DFT results

GGA-PBEsol run on Zr2W2C3 (R3m) finished: density of states within about 0.4 eV of the Fermi energy = 0.382 states/eV per atom
vdW-DF-C09 run on SnGeSeTe(11-20) surface (R3m), film thickness 19.1 Å (remark: doubtful: it includes the strain energy of another functional's geometry) finished: surface energy γ = 0.56 J m-2
GGA-PBE run on TiTa2Co9 (P3m1) finished: density of states within about 0.4 eV of the Fermi energy = 1.319 states/eV per atom, spin polarisation near the Fermi level = -32.15 %, largest local spin magnetic moment μ_spin = 1.491 Bohr magnetons
GGA-PBE run on In2SeS, V_Se (q = 0) in a sheet, 36-atom host supercell (remark: doubtful) finished: ionization potential = 5.83 eV
PET-OMat-S+D3(BJ) (machine-learned potential) run on LaYAl2O6 (R32), neutral Y vacancy, 40-atom cell, from the pure elements finished: formation enthalpy = 12.25 eV
GGA-PBEsol run on CaFe2PAs(100) surface (I4mm), film thickness 3.9 Å finished: average distance from each atom to its closest neighbor = 2.334 angstrom, extent of the slab's atomic coordinates along the surface normal = 2.773 angstrom, shortest interatomic distance d_min = 2.187 angstrom
r2SCAN+rVV10 run on IrCu (R-3m) finished: density of states within about 0.2 eV of the Fermi energy = 1.131 states/eV per atom, average Fermi velocity = 3.803 10⁵ m/s
GGA-PBEsol run on Al3Ga3Sb2As4 (P3m1) finished: average volume per atom = 24.9 Å^3/atom